DFT results

Crystal	Space group	Case	Method	Remark	Valence band maximum below the vacuum level [eV]
In2BPSb2	P3m1	(11-20) surface, 8.4 Å film	GGA-PBE	-	4.5
PtSeTe(11-20) surface	P3m1	3.9 Å film	GGA-PBEsol	-	4.2
In6P3Sb2As	Cm	(010) surface, 19.5 Å film	PW91	-	4.6
WSSe	P-3m1	sheet, 2 layers	r2SCAN+rVV10	doubtful	4.5